* dissociation of adsorbed Al(CH3O)(CH3) into adsorbed Al(CH3O) and CH3 on the Al-terminated (110) surface of D0₂₃ ZrAl3: RPBE//rev-vdW-DF2 (remark: this method puts whole depositions too far uphill) ΔE_rxn (species adsorbed separately) 0.78 eV
* pristine β-Ga2O3(010), C atom (in C6H16NSi; bonded to H, N and 2 C; C-N 1.51 Å, C-C 1.52 to 1.53 Å) of reacted SiH3(NiPr2) (split into C6H16NSi (on Ga and O) and H (on Ga)), θ = 0.73 nm⁻²: PBEsol ΔSCF on r²SCAN+rVV10 geometries (remark: its lab check passed, but had no case like this; the surface is metastable, as it has a lower form; other products may be lower) BE(C 1s) relative to E_vac of the surface prior to adsorption (single-line experimental calibration) 291.37 eV
* isolated Ru adatom on strained Ag(111) (in-plane εxx = εyy = −3%): PBEsol (remark: not checked against measurements) hopping barrier along the easiest diffusion direction 0.027 eV
* the reaction HCOOH* + F* → HCOO* + HF* on Ir(211) precovered with 12.8 F per nm², 1.09 nm² cell: optB88-vdW//rev-vdW-DF2 (remark: not checked against measurements; the layer rearranges into a higher form than its reference, and a lower one may exist; an adsorbed state may be short-lived) ΔE_rxn (species adsorbed separately) 0.27 eV
* orthorhombic Si2N2O in Cmc2_1, No. 36, Pd_i defect, in the lowest-energy configuration along its migration path: r2SCAN (remark: not checked against measurements) lowest principal elastic dipole moment at charge 0 (positive sign: defect expands the lattice) 2.1 eV, second-largest principal component of the elastic dipole tensor for charge state 0 (positive if the defect expands the lattice) 2.3 eV, largest principal value of the elastic dipole tensor in charge state 0 (positive for lattice expansion) 4.6 eV
* amorphous HfO2 sandwiched between TiN(001) electrodes, N atom (bonded to 6 Ti at 1.97 to 2.46 Å; 2.1 Å from the defect's centre; 4.0 Å into the electrode from the electrode's other outer plane) at interstitial O (3.2 Å into the electrode from the electrode's outer plane) in a stack: LAK ΔSCF on r²SCAN geometries (remark: atoms' shifts narrowly missed their lab check; one small model of the interface; the stack has a lower, rebuilt form) change in the same atom's N 1s binding energy on introducing the defect -0.83 eV
* diamond (C), Be_C–Si_C pair, minimum-energy configuration at every charge state: HSE06 ΔV_rel (q = -1, EF = EV) 11.2 Å^3, relaxation volume for q = -1, EF at the CBM 10.4 Å^3, strain derivative of the defect formation energy, dE_f/dε, for biaxial tension in the (001) plane, q = -1, EF at the VBM -580 meV/%, minimum ∂E_form/∂ε over orientations, uniaxial tension along [110] with lateral relaxation, charge state -1, Fermi level at Ev -356 meV/%, formation energy change per unit tensile strain under [110] uniaxial stress, highest value over orientations, q = -1, EF at the valence band maximum -218 meV/%
* AlCl* → Al* + Cl* on Rh(100): optB88-vdW//rev-vdW-DF2 (remark: the same calculation in rev-vdW-DF2 missed its lab check) activation energy from the adsorbed reactant 0.74 eV, transition-state energy relative to the gas-phase reactant -2.99 eV
* pristine InP(110), reaction Si2H6(g) → SiH3* + SiH3* (dissociative adsorption; SiH3 goes to the In atom and SiH3 to the P atom) at two top atoms that face each other across a trough (bare In and bare P), in-plane supercell area of 1.47 nm²: transition-state theory on r²SCAN+rVV10 (remark: this method missed its lab check on barriers) log10 of the reaction rate per free site (s⁻¹) from the gas phase at 1 Torr and 400 °C -0.8, log10 of the reaction rate per free site (s⁻¹) from the gas phase at 1 Torr and 550 °C -0.3, log10 of the reaction rate per free site (s⁻¹) from the gas phase at 1 Torr and 700 °C 0.0, log_10 k(400 °C) for barrier crossing by the adsorbed reactant (k in s⁻¹) 5.1, log_10 k(550 °C) for barrier crossing by the adsorbed reactant (k in s⁻¹) 6.3, log_10 k(700 °C) for barrier crossing by the adsorbed reactant (k in s⁻¹) 7.1
* decomposition of CH4* to CH3* + H* on Al/Co-terminated CoAl(110) preloaded with 7.7 CH3/nm², in-plane cell area 0.91 nm²: harmonic transition-state theory on rev-vdW-DF2 (remark: this method missed its lab check on clean surfaces' barriers; the barrier may be too high, as the path starts above the reactants' lowest state; the program warned about an electronic state) log10 of the forward rate coefficient in s⁻¹ at 200 °C -3.9, log10 of the forward rate coefficient in s⁻¹ at 300 °C -1.6, log10 of the forward rate coefficient in s⁻¹ at 400 °C 0.1, log10 of the probability of reaction per impinging gas molecule at 300 °C, provided the layer does not block it -12.9
* beta-Si3N4, B_Si–Si_N pair, N site, CN = 3 (Si), d_avg = 1.73 Å, M = 0 μB (q = 0), 1 μB (q = -1): HSE06 (remark: the same atoms are lower as another defect; one charge is never the lowest (negative U); from an extrapolated curve; such barriers missed their lab check, and real ones can be far lower) classical e⁻ capture barrier (CCD curve crossing, q_initial = 0) 0.00 eV
* TaCl5* scission to TaCl4* + Cl* on Si-terminated TaSi2 (10-12) precovered by 7.9 Cl nm⁻², in-plane cell area 1.53 nm²: RPBE//rev-vdW-DF2 (remark: the layer has a lower arrangement that the search missed; the saddle has no imaginary mode on a rigid slab; the surface itself rearranges; counts from the reactant's rearranged layer; the top may be too high, as its layer is in a higher form than the reactant's; may include a further rebuilding of the surface) transition-state energy relative to the gas-phase reactant 3.61 eV
* amorphous indium zinc oxide with an atomic In:Zn ratio of 1:5, O atom (bonded to 2 In and 2 Zn; 2.86 Å from the defect) at interstitial H (charge +1; as a hydroxyl; nearest metals Zn at 2.3 Å, Zn at 2.4 Å, In at 2.5 Å, In at 2.7 Å and Zn at 2.9 Å): r2SCAN (remark: such values missed their lab check; a learned potential made the glass) C_Q(¹⁷O) 4.50 MHz, EFG tensor asymmetry 0.14
* the reactant complex of the gas-phase protolysis Sn(CH3O)3(CH3) + CH3OH → Sn(CH3O)4 + CH4, singlet: PBE0-D3(BJ)//ωB97X-D3(BJ) (remark: not checked against measurements) ΔH_298 with respect to the isolated reactants -38.3 kJ/mol
* hexagonal BN, O_N–H_i pair, at the measured lattice, charge +1, Cs symmetry, local vibrational mode: the only one, mainly a stretch of B-H: RPBE harmonic mode frequency ω (96-site supercell, Brillouin zone sampled at one point) 1825 cm-1
* AbC AcB-stacked SnSSe on HfSe2, with SnSSe ordered S-Sn-Se from the bottom, stacking listed bottom to top, anions in uppercase, layers strained to a common in-plane lattice constant: optB86b-vdW (remark: not checked against measurements; rough, as the gap is nearly or fully closed) Δφ (electrostatic potential in vacuum, above minus below) 311.6 mV, rigid-layer shear (C) mode frequency 15.5 cm-1, rigid-layer compressional mode frequency 29.0 cm-1
* amorphous In-Ga-Zn oxide (In:Ga:Zn = 1:2:1), Ga atom (bonded to 4 O; 3.42 Å from the defect) at an O vacancy with two H 2.2 and 4.7 Å away (charge +2; as one H on metal and a hydroxyl; the missing O was bonded to 2 In, 1 Ga and 1 Zn; the metals nearest to the vacant site are Zn at 2.0 Å, Ga at 2.1 Å, In at 2.5 Å, In at 2.9 Å and Ga at 3.2 Å): r2SCAN (remark: not checked against measurements; a learned potential made the glass; without the cell's charged background, about 0.2 eV higher per unit of positive charge; with the core hole its sign may differ) ΔEB(Ga 1s, initial state) with respect to the pristine-film Ga average 0.19 eV, Ga 1s binding energy shift in the initial-state approximation, relative to the same atom without the defect 0.00 eV
* atomic H adsorbed on Mo(321) precovered with 9.0 CO per nm², 1.11 nm² cell: rev-vdW-DF2 (remark: the layer has a lower arrangement that the search missed; the search may have missed a lower arrangement of the layer) q_ads (Bader) -0.41 e, adsorption-induced work function shift Δφ -0.01 eV, highest harmonic wavenumber of the adsorbate 1217 cm-1
* hexagonal MoP in P-6m2, No. 187, lithium diffusing by the vacancy mechanism, on the Mo sublattice, in a pair with one Mo vacancy: r2SCAN (remark: a structure wasn't relaxed in its final electronic state) Bader charge on Li at the saddle point 0.86 e, magnetic moment of Li at the transition state 0 μB, saddle-point relaxation volume 6.3 Å^3, shortest Li-P interatomic distance at the saddle point 2.49 Å, shortest Li-Mo interatomic distance at the saddle point 3.16 Å
* amorphous indium gallium oxide with an atomic In:Ga ratio of 1:5, O atom (bonded to 3 Ga; 3.45 Å from the defect) at interstitial H (charge -1; as H on metal; nearest metals Ga at 1.5 Å, Ga at 2.7 Å, Ga at 2.8 Å, Ga at 2.9 Å and Ga at 3.1 Å): LAK on r²SCAN geometries (remark: such values missed their lab check; a learned potential made the glass; usually not the lowest form at this charge) C_Q(¹⁷O) 4.58 MHz
* amorphous Ga-Zn oxide (Ga:Zn = 1:2), O atom (bonded to 1 Ga and 3 Zn; 2.21 Å from the defect) at interstitial H (charge -1; as a hydroxyl; nearest metals Ga at 2.4 Å, Ga at 2.6 Å, Zn at 2.6 Å, Zn at 2.8 Å and Zn at 3.0 Å): HSE06 on r²SCAN geometries (remark: such values missed their lab check; a learned potential made the glass; metals trap two of the electrons, and in HSE06 such forms are almost never as stable as charge +1) C_Q(¹⁷O) -2.65 MHz
* the reactant complex of the gas-phase abstraction ScBr3 + CH3 → ScBr2 + CH3Br, doublet: ωB97X-D3(BJ) d(Sc–Br) for the bond broken by the reaction 2.43 Å, Sc-Br Mayer bond order (bond broken by the reaction) 1.09, distance between the C and Br atoms that become bonded in the reaction 3.69 Å, Mayer bond order (MBO) of the C–Br bond created during the reaction 0.00
* sapphire (Al2O3), F_O–F_O pair, charge -1, spin 1/2, about C1 symmetry, nucleus: F with 3 Al at 1.83 to 2.11 Å and 1 F at 2.06 Å, part of the defect, 3.01 Å from the atom with the most spin: PBEsol on HSE06 geometries (remark: this charge is never the stable one; in a test radical the isotropic part was over 25% off the all-electron value) ¹⁹F isotropic hyperfine interaction A_iso -2.12 MHz, anisotropic hf coupling A_aniso of ¹⁹F (A∥ = A_iso + 2A_aniso) 0.80 MHz
* isolated Al adatom on Pt(111) under 3% biaxial tensile strain: PBEsol energy change for site exchange with a surface atom 0.016 eV
* monoclinic HfO2, Ca_Hf–S_O pair, charge -1, spin 1/2, on the O site with 3 Hf at a mean 2.08 Å, about C1 symmetry, nucleus: O with 3 Hf at 2.08 to 2.15 Å, 2.57 Å from the atom with the most spin: HSE06 (remark: this charge is never the stable one) isotropic ¹⁷O HFCC -7.37 MHz, uniaxial hyperfine constant b of the oxygen-17 nucleus (A∥ = a + 2b) -4.93 MHz, atomic spin population (Voronoi partitioning) 0.029 electrons, s-orbital spin population in the atom's PAW sphere 0.001 electrons, atomic p spin population ρp (PAW sphere) 0.023 electrons
* a bilayer of HfSSe (Se-Hf-S from the bottom) on HfSe2 sliding from AbC AbC to AbC BcA stacking, sites lettered from the bottom, anions in capitals, strained to a common lattice: LDA (remark: not checked against measurements; rough, as the gap is nearly or fully closed) change in the electrostatic potential step (top vacuum minus bottom vacuum) -3.9 mV, 2D switchable OOP polarization (half the absolute change in dipole moment per area) 0.017 pC/m, sliding energy barrier from AbC AbC stacking 46.46 meV per unit cell, area-normalised sliding barrier from the AbC AbC stacking 4.037 meV/Å², barrier for layer sliding away from the AbC BcA registry 1.27 meV per unit cell, ideal interlayer shear strength for sliding from AbC AbC stacking 706 MPa
* GaAl7N8 in Cm, Au on Ga's site, an ordered alloy: r2SCAN nearest-neighbor Au-N distance (charge state +2) 2.07 Å, displacement of Au from the lattice site in charge state +2 0.05 Å, nearest-neighbor Au-N distance (charge state +1) 2.12 Å, displacement of Au from the lattice site in charge state +1 0.01 Å, nearest-neighbor Au-N distance (charge state 0) 2.12 Å, displacement of Au from the lattice site in charge state 0 0.13 Å
* gaseous ZnMe(OAc), name: (acetato)(methyl)zinc: binary-encounter-Bethe (BEB) theory on G0W0 levels//ωB97X-D3(BJ) (remark: not checked against measurements) total ionisation cross section σ_ion for 100 eV electrons 13.4 Å², total ionisation cross section σ_ion for 200 eV electrons 11.6 Å², total ionisation cross section σ_ion for 500 eV electrons 7.50 Å², total ionisation cross section σ_ion for 1000 eV electrons 4.77 Å²
* gaseous V(C11H16N)2 (C11H16N has SMILES CN1CCC(c2ccc[cH-]2)CC1), from the P-1 structure with 2 formula units per primitive unit cell: rev-vdW-DF2 permanent dipole moment 0.73 D, average length of the V–C bonds 2.262 Å
* wurtzite GaN in P63mc, Mn on Ga's site next to interstitial N, charge +1, spin 2, about Cs symmetry, nucleus: Ga with 4 N at 1.94 to 1.97 Å, 3.16 Å from the atom with the most spin, mean of 2 alike: r²SCAN on HSE06 geometries (remark: a state with opposed spins is lower; not HSE06's ground state; the isotropic part lacks core polarization; in a test radical the isotropic part was over 25% off the all-electron value) A_iso(⁶⁹Ga) 13.9 MHz, Ga-69 dipolar hyperfine constant A_dip (A∥ = A_iso + 2A_dip) 0.70 MHz
* ferroelectric Pca2_1 HfO2(001) film sandwiched between N-terminated NbN(111) electrodes under short-circuit conditions, 8-cation-layer film, NaCl-type NbN coherently strained to it, single domain, atomically abrupt interfaces, cubic fluorite as the polarization reference: LDA on r²SCAN+rVV10 geometries (remark: the same calculation in HSE06 missed its lab check; an electrode reconstructed) hole barrier height for polarization directed toward the interface 0.54 eV
* Pd2Si in P-62m, Re migration by the interstitial mechanism: optB86b-vdW on r²SCAN geometries magnetic moment of Re at the transition state 0 μB